Simulation summary

As on Ga's site near the interface of Al2O3 on As-terminated In0.5Ga0.5As(001), 8.4 Å into the In0.5Ga0.5As from interface 2, the lower As-terminated (001) face of In0.5Ga0.5As against Al2O3, at a site bonded to 4 As
functional: HSE06
remark: one site in one model; this method missed its lab check
defect level above the In0.5Ga0.5As VBM for a change of charge from +1 to 0 with atoms frozen in the initial-state geometry: 0.57 eV
ionic relaxation energy in charge state 0 after a vertical transition from charge state +1: 0.12 eV
defect level above the In0.5Ga0.5As VBM for a change of charge from 0 to +1 with atoms frozen in the initial-state geometry: 0.32 eV
ionic relaxation energy in charge state +1 after a vertical transition from charge state 0: 0.13 eV
1D configuration coordinate offset ΔQ, charge states +1/0: 2.9 amu^½ Å